Calculated properties

[r2SCAN] Cs₂BaSrF₆ in Fm-3m: highest zone-centre vibration of the computed cell = 438.8 cm⁻¹
[PBEsol] LiMnBr₄ in I-4: highest zone-centre vibration of the computed cell = 343.3 cm⁻¹, largest spin moment on one atom = 3.539 μB
[HSE06] Li₈Po₃Te in Pm-3m: highest zone-centre vibration of the computed cell = 384.6 cm⁻¹, energy of mixing from Li2Po and Li2Te in the Fm-3m structure = 1.499 meV/atom
[HSE06] Ga₂TeSSe in Cc: highest zone-centre vibration of the computed cell = 353.1 cm⁻¹